According to r²SCAN + harmonic transition-state theory, a normal Si-Si bond close to the Si(001)/SiO2 interface in model 3 (1.6 Å into the Si from interface 1, total charge 0, reaction: Si-Si + NH3 → Si-NH2 + H-Si) (remark: one path at one site in one model; more than one step, with one saddle converged; only H's modes are counted; no tunnelling; not checked against measurements) has a H/D KIE for the forward step at 125 °C of 4.7, a H/D KIE for the forward step at 400 °C of 2.6, a kinetic isotope effect on the reverse rate constant, k_H/k_D, at 125 °C of 1.9 and a kinetic isotope effect on the reverse rate constant, k_H/k_D, at 400 °C of 1.6.